Calculated properties

VASP (PBE+U) gives Ga21In15N36:Hg (thickness 400 nm, background doping 1e17 cm⁻³) an open-circuit voltage (VOC) of 1.50 V.